| crystal | symmetry | case | functional | remark | γ_surf [J/m^2] |
|---|---|---|---|---|---|
| ordered In₀.₆Ga₀.₄As₀.₆Sb₀.₄ | Imm2 | (010) surface plane, 6.5 Å film | r2SCAN+D3(BJ) | doubtful: it includes the strain energy of another functional's geometry | 0.69 |
| Ag₅Se | P6̄2m | (101̄0) surface plane, 13.1 Å film | DFT-HSE06 | doubtful: it includes the strain energy of another functional's geometry | 0.51 |
| BaPt₄Si₄ | I4/m | (100) surface plane, 8.4 Å film | r2SCAN+SOC | doubtful: it includes the strain energy of another functional's geometry | 1.27 |
| ordered Zr₀.₅Ti₀.₅N | C2/m | (010) surface plane, 4.7 Å film | PET-OMAD-S (machine-learned potential) | - | 2.93 |
| MoGeSi | P4/mmm | (110) surface, 6.9 Å film | PET-OMat-S (machine-learned potential) | - | 1.68 |
| N₆RuTi₃Zr₂ | C2/m | (010) surface plane, 9.2 Å film | r2SCAN+D3(BJ) | - | 2.98 |
| Ti2Rh | I4/mmm | (110) surface, 4.3 Å film | vdW-DF-cx | doubtful: it includes the strain energy of another functional's geometry | 2.53 |
| Ru₅Sc₄Zr | P4/mmm | (101) surface plane, 12.5 Å film | DFT-r2SCAN | - | 2.36 |
| In₂Pt | I4/mcm | (101) surface plane, 4.2 Å film | DFT-PBEsol | - | 0.90 |
| CoFeNi₂ | P3̄m1 | (112̄0) surface plane, 6.2 Å film | PET-OMat-S (machine-learned potential) | - | 2.43 |
| La2NBi | P4/nmm | (100) surface, 11.9 Å film | BLYP | doubtful: it includes the strain energy of another functional's geometry | 0.66 |
| CoNi₂ | Immm | (001) surface plane, 14.7 Å film | DFT-r2SCAN | doubtful: it includes the strain energy of another functional's geometry | 2.53 |
| ordered NaIn₀.₅Ga₀.₅Se₂ | I4̄ | (100) surface plane, 13.4 Å film | r2SCAN+D3(BJ)-ATM+SOC | doubtful: it includes the strain energy of another functional's geometry | 0.53 |
| CoNi₃Pd | R3m | (112̄0) surface plane, 5.1 Å film | MACE-MPA-0 (machine-learned potential) | - | 2.03 |
| AgPtZr₄ | P4/mmm | (101) surface plane, 9.5 Å film | r2SCAN+SOC | doubtful: it includes the strain energy of another functional's geometry | 1.92 |
| Cu₃Mg₃Y | P6₃/m | (0001) surface plane, 8.7 Å film | HISS | doubtful: it includes the strain energy of another functional's geometry | 1.01 |
| Sn3As2S6 | P-3 | (10-11) surface, 4.4 Å film | DFT-r2SCAN | - | 0.18 |
| MoTa₃ | P2₁/m | (010) surface plane, 6.9 Å film | DFT-r2SCAN | - | 2.75 |
| Ni₂SbSn | Pmmn | (001) surface plane, 13.5 Å film | MS1 | doubtful: it includes the strain energy of another functional's geometry | 1.27 |
| BiCaO₃ | P2₁/c | (010) surface plane, 6.0 Å film | TM | doubtful: it includes the strain energy of another functional's geometry | 0.92 |
| Cu₂GeHgSe₂Te₂ | Fmm2 | (110) surface plane, 8.9 Å film | SevenNet-l3i5 (machine-learned potential) | - | 0.35 |
| CuTeY₂ | Cmcm | (010) surface plane, 11.2 Å film | PET-OMat-S (machine-learned potential) | - | 0.20 |
| GeNbTa | Pnma | (001) surface plane, 4.2 Å film | r2SCAN+SOC | - | 2.28 |
| η-AuSn₄ | Ccce | (001) surface plane, 13.0 Å film | DFT-PBEsol | - | 0.61 |
| Ba2SeTe | Pmmn | (100) surface, 11.9 Å film | SCAN | doubtful: it includes the strain energy of another functional's geometry | 0.64 |
| FMnRaSb | P4/nmm | (100) surface plane, 6.7 Å film | DFT-PBEsol | not the ground state | 0.56 |
| CaCl₆CsSb | P312 | (112̄0) surface plane, 10.5 Å film | BLYP | doubtful: it includes the strain energy of another functional's geometry | 0.14 |
| PuRu | Pm3̄m | (110) surface plane, 11.7 Å film | DFT (LDA) | doubtful | 1.44 |
| Al₂OZr₃ | P4₁32 | (001) surface plane, 7.3 Å film | SevenNet-0 (machine-learned potential) | - | 1.46 |
| CaLa₂Mg | P4mm | (110) surface plane, 10.4 Å film | DFT (LDA) | doubtful: it includes the strain energy of another functional's geometry | 0.75 |
| Fe₂NiPt | I4̄m2 | (100) surface plane, 7.3 Å film | DFT-PBEsol | - | 2.56 |
| Ti6MnP2 | P-62m | (10-10) surface, 17.6 Å film | PET-OMat-S (machine-learned potential) | - | 1.66 |